First-principles data

| Crystal | Symmetry | Case | Functional | Remark | Result |
|---|---|---|---|---|---|
| SO3 (sulfur trioxide) | P21/c | T = 300 K | r²SCAN+rVV10 | - | median lifetime (heat carriers along the best direction) 1.6 ps |
| calcium bismuth arsenide Ca5Bi2As | Pnma | - | r²SCAN+rVV10 | - | energy above hull 0.0 meV/atom; cohesive energy 3.57 eV/atom; density 4.79 g/cm³; formation energy with spin-orbit coupling -1.152 eV/atom |
| Ti-Ta-Ir compound TiTa5Ir2 | P-4m2 | - | DFT (r2SCAN) | - | quadrupole coupling size (Ir) 74.1 MHz; highest NQR line (Ir) 41.1 MHz |
| Re(0001)/rutile-structured TiO2(110) interface | - | - | r²SCAN+rVV10 | this method failed a lab check: a work of adhesion's change between two substrates | work of separation 1.16 J/m²; work of adhesion (at most twice the metal's surface energy) 1.16 J/m²; contact angle 130 degrees |
| Cd3Te2S | P3m1 | - | r²SCAN+rVV10 | - | rms displacement along one axis at 298 K (Cd) 0.155 Å; rms displacement along one axis at 298 K (Te) 0.139 Å; rms displacement along one axis at 298 K (S) 0.124 Å |
| Sr5Ge2Sb | I4/mcm | - | DFT (r2SCAN) | - | electrons per atom (filled shells, Sb 5p) 4.9; band centre from the valence band top (filled shells, Sb 5p) -2.26 eV |
| Ca3La3(BO3)5 | P63mc | neutral La vacancy defect (Vac_La), La-rich regime | DFT (r2SCAN) | - | unrelaxed formation energy 16.14 eV |
| Cr2Ni5Ir2 | P-1 | 193Ir Mössbauer spectrum | DFT (r2SCAN) | - | quadrupole splitting (Ir) 1.15 mm/s; field gradient Vzz (Ir) 7.07 ×10²¹ V/m²; field gradient's asymmetry (Ir) 0.56 |
| silver iridium chloride Ag6IrCl12 | R-3 | iridium-193 Mössbauer spectra | r²SCAN+rVV10 | - | quadrupole splitting (Ir) 0.13 mm/s; field gradient Vzz (Ir) 0.83 ×10²¹ V/m²; field gradient's asymmetry (Ir) 0.00 |
| chromium iridium boride Cr2IrB2 | Cmcm | iridium-193 Mössbauer spectra | DFT (r2SCAN) | - | quadrupole splitting (Ir) 2.69 mm/s; field gradient Vzz (Ir) 17.4 ×10²¹ V/m²; field gradient's asymmetry (Ir) 0.12 |
| a-La0.1818Si0.1818O0.6364 | - | interstitial Ag atom (Ag_i) | hybrid DFT (HSE06) | this method missed its lab check; a learned potential made the glass | standard deviation over sites of the vertical level above valence band (charge +2 to +1) 0.17 eV; standard deviation over sites of the vertical level above valence band (charge 0 to +1) 0.39 eV; standard deviation over sites of the vertical level above valence band (charge 0 to -1) 0.29 eV; standard deviation over sites of the vertical level above valence band (charge -1 to 0) 0.63 eV |
| defect chalcopyrite zinc gallium selenide | - | native Ga interstitial (Ga_i) | r²SCAN with HSE06 band edges | further charges may be stable | transition level above valence band (+3/+1) 1.62 eV; transition level below conduction band (+3/+1) 0.90 eV |
| Ba-La-Au-Ga compound Ba3LaAu2Ga6 | P6/mmm | - | DFT (r2SCAN) | - | field gradient Vzz (Au) 47.1 ×10²¹ V/m²; field gradient's asymmetry (Au) 0.00; quadrupole coupling size (Au) 623 MHz; highest NQR line (Au) 311 MHz |
| gold bromide AuBr2 | P-1 | - | r²SCAN+rVV10 shifted to the HSE06 gap | - | refractive index at 589 nm 2.33 |
| nickel platinum antimonide NiPt6Sb | Fmmm | - | DFT (r2SCAN) | - | field gradient's asymmetry (Ni) 0.63 |
| Fe-Co-Pt compound Fe6CoPt12 | R-3 | - | DFT (r2SCAN) | - | field gradient Vzz (Fe) -0.74 ×10²¹ V/m²; field gradient's asymmetry (Fe) 0.83; field gradient Vzz (Co) 0.47 ×10²¹ V/m²; field gradient's asymmetry (Co) 0.00; quadrupole coupling size (Co) 4.80 MHz; highest NQR line (Co) 1.03 MHz |
| Mo-Fe-Ga compound MoFeGa | P-62m | - | r²SCAN + spin-orbit coupling | - | magnetic anisotropy constant 0.85 MJ/m³; magnetic anisotropy energy 0.22 meV per magnetic atom |
| double perovskite Ba2YSbO6 | - | Y vacancy defect (Vac_Y) | r²SCAN with HSE06 band edges | - | emission width at 300 K (electron capture at charge -2) 0.63 eV |
| Mg3Pt2Ge3 | Cmcm | - | DFT (r2SCAN) | - | field gradient Vzz (Pt) 16.6 ×10²¹ V/m²; field gradient's asymmetry (Pt) 0.53 |
| YMn2Pd9 | P4/mmm | - | r²SCAN + spin-orbit coupling | - | orbital moments (spins along c, Mn) 0.013 μB; orbital moments (spins along a, Mn) 0.012 μB |
| CaAlSiN3 (CASN) | P21 | - | DFT (r2SCAN) | - | hole polaron mass 3.9 m_e |
| barium scandium iridium oxide Ba2ScIrO6 | Fm-3m | - | DFT (r2SCAN) | - | spin wave stiffness 331 meV Å²; exchange stiffness 2.0 pJ/m |
| mercury indium thorium iodide Hg2In2ThI6 | C2/m | - | r²SCAN+rVV10 | - | field gradient Vzz (Hg) -3.13 ×10²¹ V/m²; field gradient's asymmetry (Hg) 0.87; quadrupole coupling size (Hg) 29.3 MHz; highest NQR line (Hg) 16.4 MHz |
| La2MnIr4Ge3 | P-4m2 | - | DFT (r2SCAN) | - | field gradient Vzz (La) 3.21 ×10²¹ V/m² |